Simulation summary

Within harmonic transition-state theory on r2SCAN+rVV10//rev-vdW-DF2, the reaction Rh(acac)(cod)* → Rh(cod)* + acac* on Rh(211) (acac: acetylacetonate, cod: 1,5-cyclooctadiene) (remark: the same calculation in rev-vdW-DF2 missed its lab check on barriers; the barrier may be too low, as DFT didn't follow the whole path; the slab's lower magnetic state isn't used) is found to have a log10 of the forward rate constant in s⁻¹ (200 °C) of 9.2, a log10 of the forward rate constant in s⁻¹ (300 °C) of 9.7, a log10 of the forward rate constant in s⁻¹ (400 °C) of 10.1 and a log10 of the backward rate constant in s⁻¹ (300 °C, per site at unit coverages) of 2.7.